Compound, Space group, Case, Theory, Remark, Result, lab value
AgO, P42/mmc, +1.6% biaxial strain in the (001) plane, DFT (PBEsol), -, unit-cell edge length a 3.278 Å; length of lattice vector c 5.388 Å; mass density 7.104 g/cm3; avg. NN distance rNN 2.122 Å; shortest center-to-vertex distance in the O coordination polyhedron 2.122 Å; longest O–neighbour distance in the first coordination sphere 2.122 Å, unstrained AgO (P21/c): density 7.44 g/cm³ (298 K)
KLaHf2O6, Pmm2, -, SevenNet-l3i5 (machine-learned potential), -, G_VRH 75.93 GPa; Young's modulus E in the Hill approximation 194.2 GPa; isotropic Poisson ratio (VRH) 0.278; vL (polycrystal) 5.777 km s⁻¹; polycrystalline shear wave velocity 3.202 km s⁻¹; Debye characteristic temperature from elastic data 439.1 K, -
InGa2P3, #156, ε_biax = -1.2% in the (11-20) plane, DFT (PBE), without LO-TO splitting, top zone-centre optical mode 366 1/cm, -
Sc3NiC4, #71, -, PW91, doubtful: it includes the strain energy of another functional's geometry, enthalpy of formation -0.53 eV/atom, -
La2Ag4LiMg, #123, -, PET-MAD-S 1.6 (machine-learned potential), -, enthalpy of formation -0.22 eV/atom, -
Al4Bi2AsSb, #111, -, DFT-LDA, -, lowest Γ-point phonon frequency excluding acoustic modes (imaginary reported as negative) 49.40 1/cm, -
Si3C2Ge, #156, P = 20 GPa, DFT (r2SCAN), -, atomic volume 11.6 Å^3/atom, -
Lu2ScInN4, I-4m2, -, DFT (PBEsol), -, atomic volume 12.5 Å^3/atom, -
Fe2Co3Ni3, #47, -, DFT (PBE), -, net magnetic moment μ 1.49 μB per atom, -
Cd4Mg3ZnTe8, #119, P = 1 GPa, HSE06@PBE, -, calculated band-gap energy 2.11 eV, -
WMoAl10, #149, uniaxial [1-100] strain of +1.5%, DFT (PBEsol), -, density of electronic states g(E) within roughly 0.4 eV on either side of the Fermi level 0.186 states/eV per atom, -
VHfS2Se2, -, ultrathin sheet, PW91, -, density of electronic states g(E) within roughly 0.2 eV on either side of the Fermi level 0.464 states/eV per atom; spin polarization around the Fermi energy 70.99 %; maximum spin magnetic moment on a single atom 1.066 μB, -